DFT results

Calculations on hexagonal Mn3Ge [P63/mmc] with DFT (r2SCAN) yield a volume of 13.7 Å³ per atom.

With DFT (r2SCAN), we obtain for HoPdZn [P-62m] a bulk modulus of 100 GPa.

Calculations on LaCO [C2/m] with DD-RSH-CAM with spin-orbit coupling yield a calculated excess of the least direct gap over the band gap by DD-RSH-CAM of 0.00 eV.

Calculations on Ta5W11 [Pm] with DFT-PBEsol yield a bulk modulus of 287 GPa.

Calculations on ZnBe3Te4 [R3m] with DFT (r2SCAN) yield a bulk modulus of 56 GPa.

With TASK, we obtain for RbLiZn3O4 [Cm] a calculated excess of the least direct gap over the band gap in TASK of 0.00 eV.

With r²SCAN+rVV10, we obtain for Al4CO4 [Cmc2_1] a density of 2.76 g/cm³, an energy above competing phases of 26 meV/atom and a cohesive energy of 6.31 eV/atom.

Calculations on ordered Mg0.25Cd0.75Te [P-43m] with Boltzmann equation in r²SCAN+rVV10 yield a share of the lattice thermal conductivity that is tunnelling between modes at 300 K by the Boltzmann equation in r2SCAN of 2.00 %, a ratio of the best direction's lattice thermal conductivity to the worst's at 300 K by the Boltzmann equation in r2SCAN of 1.00, a lattice thermal conductivity in its worst direction at 300 K by the Boltzmann equation in r2SCAN of 4.19 W/(m K), a mean width of the phonons, as a share of their frequency, at 300 K by the Boltzmann equation in r2SCAN of 1.80 % and a mean lattice thermal conductivity in r2SCAN with dispersion forces at 300 K of 4.19 W/(m K).